Computed values

Within ωB97M-V//ωB97X-D3(BJ), the gas-phase dissociative electron attachment e⁻ + Al(OMe)3 → Al(OMe)2⁻ + OCH3 (remark: not checked against measurements) is found to have a thermochemical onset at 0 K of 3.34 eV. the gas-phase electron-impact dissociative ionization e + GeCl3(NC4H8) → GeCl2(NC4H8)⁺ + Cl + 2e (ligand: pyrrolidino) was studied in PBE0-D3(BJ)//ωB97X-D3(BJ) (remark: not checked against measurements), where its thermochemical onset at 0 K equals 10.95 eV. dissociative ionization of gaseous RuS3 by electron impact to give rearranged RuS2⁺, neutral S and 2 outgoing electrons was studied in PBE0-D3(BJ)//ωB97X-D3(BJ) (remark: not checked against measurements; the double hybrid and the other functionals disagree), where its thermochemical onset at 0 K equals 11.52 eV. Within CCSD(T)//ωB97X-D3(BJ), the gas-phase dissociative ionization e⁻ + GeHFCl2 → GeHFCl + Cl⁺ + 2 e⁻ (remark: not checked against measurements) is found to have a thermochemical onset at 0 K of 16.99 eV. the electron-induced heterolytic cleavage RhI4 → RhI3⁺ + I⁻ with isomerization of the cation in the gas phase was studied in CCSD(T)//ωB97X-D3(BJ) (remark: not checked against measurements; a ground state's spin is unsure), where its thermochemical onset at 0 K equals 7.19 eV. Within B2GP-PLYP-D3(BJ)//ωB97X-D3(BJ), the gas-phase dissociative electron attachment e⁻ + SnCl3(NCO) → SnCl3 + NCO⁻ (remark: not checked against measurements) is found to have a thermochemical onset at 0 K of 0.00 eV. Within CCSD(T)//ωB97X-D3(BJ), the gas-phase dissociative electron attachment e⁻ + CF3CF2CH3 → CF3CF2CH2⁻ (much stretched) + H (parent molecule: 1,1,1,2,2-pentafluoropropane) (remark: not checked against measurements) is found to have a thermochemical onset at 0 K of 2.75 eV. Within r²SCAN-D4//ωB97X-D3(BJ), the gas-phase dissociative electron attachment e⁻ + GaHMeCl → GaHCl⁻ + CH3 (remark: not checked against measurements) is found to have a thermochemical onset at 0 K of 1.10 eV. Within PBE0-D3(BJ)//ωB97X-D3(BJ), the gas-phase electron-impact dissociative ionization e + CrOF3 → CrOF2⁺ + F + 2e (remark: not checked against measurements; the double hybrid and the other functionals disagree) is found to have a thermochemical onset at 0 K of 14.71 eV. Within B2GP-PLYP-D3(BJ)//ωB97X-D3(BJ), the gas-phase electron-impact dissociative ionization InCl(PH3) + e⁻ → PH3⁺ + InCl + 2e⁻ (remark: not checked against measurements) is found to have a thermochemical onset at 0 K of 9.91 eV. the gas-phase dissociative electron attachment e⁻ + CoCp2 → CoCp⁻ + Cp was studied in B2GP-PLYP-D3(BJ)//ωB97X-D3(BJ) (remark: not checked against measurements; a ground state's spin is unsure; a structure keeps a stray imaginary mode), where its thermochemical onset at 0 K equals 2.88 eV. the gas-phase dissociative electron attachment e⁻ + ZnEt(SH) → Zn(SH)⁻ + C2H5 was studied in r²SCAN-D4//ωB97X-D3(BJ) (remark: not checked against measurements), where its thermochemical onset at 0 K equals 1.00 eV.